We ran DD-PBE0 on HSE06 geometries on interstitial Re in diamond cubic Si [Fd-3m] (charge -1, spin 1, about Td symmetry, nucleus: Si with 4 Si at 2.31 to 2.35 Å, 4.76 Å from the atom with the most spin, mean of 4 alike) (remark: sensitive to the k-mesh; the isotropic part lacks core polarization) and found that its isotropic ²⁹Si hyperfine coupling a is 5.65 MHz and its axial ²⁹Si hyperfine coupling b (A∥ = a + 2b) is 0.27 MHz.
We ran HSE06-D3(BJ)//r2SCAN+rVV10 on the etch step (*Ge)2(*SiCl)GeCl + Cl2(g) → (*Ge)2GeCl2 + *SiCl2 (Cl2 breaking the Ge-Si dimer bond) on Si0.5Ge0.5(100)-(2×1):Cl (one Cl per dimer atom) (at the Ge that starts bonded to Cl at 2.16, Ge at 2.44, Ge at 2.45 and Si at 2.47 Å, whose 2.47 Å bond breaks, 1.22 nm² cell) (remark: its k-points omit Γ, so the gap may be too wide; one random arrangement of the alloy) and found that its calculated gap of the thin slab with its surface states (before the step) is 1.89 eV, its highest occupied level of the slab (before the step, relative to vacuum) is -6.61 eV, its lowest unoccupied level of the slab (before the step, relative to vacuum) is -4.71 eV and its calculated gap of the thin slab with its surface states (with the products adsorbed) is 1.91 eV.
We ran scalar-relativistic PBE0 on the K–Ta pair (neutral atoms, isolated) (lowest electronic state found, classical scattering by the repulsive part of the potential, by centre-of-mass energy) (remark: not checked against measurements) and found that its momentum-transfer cross section (at 100 eV) is 4.32 Å², its momentum-transfer cross section (at 300 eV) is 2.64 Å², its momentum-transfer cross section (at 1000 eV) is 1.42 Å² and its momentum-transfer cross section (at 3000 eV) is 0.736 Å².
We ran PBE0-D3(BJ)//ωB97X-D3(BJ) on the gas-phase dissociative electron attachment e⁻ + SnMeEt → SnEt⁻ + CH3 (remark: not checked against measurements) and found that its thermochemical threshold energy at 0 K is 1.32 eV.